Simulation summary

crystal  space group  case  functional  result
orthorhombic Mo1 Si6 V1 W1  #42  -  DFT (r2SCAN)  density 7.010 g/cm³; mean distance to the nearest neighbour 2.571 Å; lattice constant a 4.500 Å; lattice constant b 7.794 Å; lattice constant c 13.49 Å; mean distance from the V site to its 10 nearest neighbours 2.584 Å
orthorhombic Ir1 Pt5 Si3  #38  -  DFT (r2SCAN)  density 15.85 g/cm³; mean distance to the nearest neighbour 2.387 Å; lattice constant a 3.674 Å; lattice constant b 11.41 Å; lattice constant c 6.259 Å; mean distance from the Ir site to its 12 nearest neighbours 2.727 Å
monoclinic Pb4 S1 Se2 Te1  #10  +1.6% (001) biaxial strain, out-of-plane dimension fixed  HISS+SOC  computed band gap 0.00 eV
tetragonal Cr1 Fe1 V4  #123  -1% (001) biaxial strain  DFT (r2SCAN)  lowest optical phonon at the zone centre (negative if imaginary) 120.1 cm⁻¹